When BaLa4Cu4FeO13 (P4/m) is calculated with r2SCAN+rVV10, the crystallographic density D_x is 7.04 g/cm3, the formation energy ΔE_cp relative to the most competing phases is -19 meV/atom, the cohesive energy per atom is 5.83 eV per atom and the N(E_F) is 0.19 per eV per atom.

When V3N2 (Pmn21) is calculated with r2SCAN, the bulk modulus B is 225 GPa.

When NaLi8NSe3 (Pm-3m) is calculated with r2SCAN, the volume is 15.0 Å^3/atom.

We ran r2SCAN on a Zr2Ru5Si3(1 0 0) slab (Cmc21) and found that its surface energy σ is 2.36 J m-2.

When PrTl7 (Fm-3m) (no spin) is calculated with r2SCAN, the formation enthalpy is -0.17 eV per atom.

We ran r2SCAN+DMFT at 600 K with a fixed double counting, paramagnetic on MnCo4Ga5 (P4/mmm) and found that its E_g (DMFT, paramagnetic) is 0.0 eV, its largest instantaneous local magnetic moment along one axis from DMFT is 2.90 μ_B and its max. long-lived local moment m_z (DMFT, PM phase) is 2.40 μ_B.

When BaN2 (C2/c) is calculated with PBEsol, the shear modulus μ is 28 GPa and the elastic modulus is 72 GPa.

When Fe3Al3Ge2 (P-1) is calculated with r2SCAN, the bulk modulus B is 109 GPa.

When Cu4NiSe4 (I-42m) is calculated with r2SCAN, the crystallographic density D_x is 6.20 g/cm3, the formation energy ΔE_cp relative to the most competing phases is 48 meV/atom, the cohesive energy per atom is 3.56 eV per atom and the N(E_F) is 0.59 per eV per atom.

We ran r2SCANh on Cs2PdH6 (Fm-3m) and found that its theoretical min. direct gap is 4.35 eV, its crystallographic density D_x is 3.46 g/cm3 and its formation energy ΔE_cp relative to the most competing phases is -9 meV/atom.

We ran r2SCAN on Ag2HgGeSe4 (I-42m) and found that its volume is 26.6 Å^3/atom.

When Mg8Mn3O11 (R-3m) is calculated with r2SCAN+U, the formation enthalpy is -2.74 eV per atom.